formula	symmetry	case	method	E_form [eV]
W2AuAl5	P4/mmm	neutral Au vacancy, 32-atom cell, from the pure elements	PET-OMAD-S (machine-learned potential)	1.15